Calculated properties

trigonal Zr3Fe2Cu2P4 in P-3m1 by DFT (r2SCAN) => PDOS(EF) of zirconium 4d orbitals per eV per atom of Zr 0.52, PDOS(EF) of iron 3d orbitals per eV per atom of Fe 0.85, PDOS(EF) of copper 3d orbitals per eV per atom of Cu 0.059, PDOS(EF) of phosphorus 3p orbitals per eV per atom of P 0.066
tetragonal Sr2PtAl7 in P-4m2 by DFT (r2SCAN) => PDOS(EF) of strontium 4d orbitals per eV per atom of Sr 0.41, PDOS(EF) of platinum 5d orbitals per eV per atom of Pt 0.25, PDOS(EF) of aluminum 3p orbitals per eV per atom of Al 0.26
orthorhombic Au14SnSb in Amm2 by DFT (r2SCAN) => PDOS(EF) of gold 5d orbitals per eV per atom of Au 0.092, PDOS(EF) of tin 5s orbitals per eV per atom of Sn 0.049, PDOS(EF) of tin 5p orbitals per eV per atom of Sn 0.55, PDOS(EF) of antimony 5s orbitals per eV per atom of Sb 0.058, PDOS(EF) of antimony 5p orbitals per eV per atom of Sb 0.60
monoclinic BaPt2As2 in C2/m by DFT (r2SCAN) => PDOS(EF) of barium 5d orbitals per eV per atom of Ba 0.11, PDOS(EF) of platinum 5d orbitals per eV per atom of Pt 0.029, PDOS(EF) of arsenic 4s orbitals per eV per atom of As 0.001, PDOS(EF) of arsenic 4p orbitals per eV per atom of As 0.049
Y3AuZn8 in R3m by DFT (r2SCAN) => PDOS(EF) of yttrium 4d orbitals per eV per atom of Y 0.97, PDOS(EF) of gold 5d orbitals per eV per atom of Au 0.066, PDOS(EF) of zinc 3d orbitals per eV per atom of Zn 0.011
monoclinic YBC in C2/m by DFT (r2SCAN) => PDOS(EF) of yttrium 4d orbitals per eV per atom of Y 0.30, PDOS(EF) of boron 2p orbitals per eV per atom of B 0.15, PDOS(EF) of carbon 2p orbitals per eV per atom of C 0.14
orthorhombic ScZrB4 in Immm by DFT (r2SCAN) => PDOS(EF) of scandium 3d orbitals per eV per atom of Sc 0.37, PDOS(EF) of zirconium 4d orbitals per eV per atom of Zr 0.44, PDOS(EF) of boron 2p orbitals per eV per atom of B 0.075
cubic ScMnCu4 in F-43m by DFT (r2SCAN) => PDOS(EF) of scandium 3d orbitals per eV per atom of Sc 0.80, PDOS(EF) of manganese 3d orbitals per eV per atom of Mn 0.52, PDOS(EF) of copper 3d orbitals per eV per atom of Cu 0.16
tetragonal SrRu2GeP in I4mm by DFT (r2SCAN) => PDOS(EF) of strontium 4d orbitals per eV per atom of Sr 0.25, PDOS(EF) of ruthenium 4d orbitals per eV per atom of Ru 0.61, PDOS(EF) of germanium 4s orbitals per eV per atom of Ge 0.046, PDOS(EF) of germanium 4p orbitals per eV per atom of Ge 0.22, PDOS(EF) of phosphorus 3p orbitals per eV per atom of P 0.20
Ni4PdAu in F-43m by DFT (r2SCAN) => PDOS(EF) of nickel 3d orbitals per eV per atom of Ni 1.01, PDOS(EF) of palladium 4d orbitals per eV per atom of Pd 0.58, PDOS(EF) of gold 5d orbitals per eV per atom of Au 0.17
Ba3Ga2Si2 in Immm by DFT (r2SCAN) => PDOS(EF) of barium 5d orbitals per eV per atom of Ba 0.50, PDOS(EF) of gallium 4s orbitals per eV per atom of Ga 0.030, PDOS(EF) of gallium 4p orbitals per eV per atom of Ga 0.22, PDOS(EF) of silicon 3p orbitals per eV per atom of Si 0.15
monoclinic Sr2LaAl2Sb4 in C2/m by r²SCAN+rVV10 => PDOS(EF) of strontium 4d orbitals per eV per atom of Sr 0.39, PDOS(EF) of lanthanum 5d orbitals per eV per atom of La 1.08, PDOS(EF) of lanthanum 4f orbitals per eV per atom of La 0.075, PDOS(EF) of aluminum 3p orbitals per eV per atom of Al 0.21, PDOS(EF) of antimony 5s orbitals per eV per atom of Sb 0.015, PDOS(EF) of antimony 5p orbitals per eV per atom of Sb 0.10